DFT results

At the DFT (r2SCAN) level, SnMgBi2O6 (P21/c) shows a rigidity modulus of 69.1 GPa, an E-modulus of 179 GPa, a Poisson's ratio of 0.30, a ρ of 8.55 g/cc, a K of 146 GPa and a universal elastic anisotropy index of 0.19.